Simulation summary

scandium oxide fluoride in No. 62 was studied in r2SCAN shifted to the HSE06 gap, where its a-axis refractive index at 589 nm equals 1.88, its nb(589 nm) equals 1.86 and its nc(589 nm) equals 1.82.